Computed values

Q: What does r2SCAN meta-GGA give for MgSrPF (P4/nmm)?
A: The onset of strong absorption (10 per μm) is 3.558 eV, the reflectance at 589 nm is 19.43 %, the refractive index at 589 nm is 2.576, the extinction coefficient at 589 nm is 0.000, the refractive index at 193 nm is 1.055 and the extinction coefficient at 193 nm is 2.276.

Q: What does DFT (PBEsol) give for Ni2PdFe (P4/mmm)?
A: The formation energy is -0.05 eV per atom.

Q: What does DFT (PBEsol) give for Rh2HfAsP (P-3m1) ((2,2) superlattice)?
A: The formation energy is -0.83 eV per atom.

Q: What does PET-OMat-S (machine-learned potential) give for AgCdZn4NiFe (Pmm2) ((2,2) superlattice)?
A: The shear modulus (Hill average) is 34.26 GPa, the Young's modulus (Hill average) is 92.00 GPa, the Poisson's ratio (Hill average) is 0.343, the longitudinal speed of sound in a polycrystal is 4.122 km/s, the transverse speed of sound in a polycrystal is 2.016 km/s and the elastic Debye temperature is 275.3 K.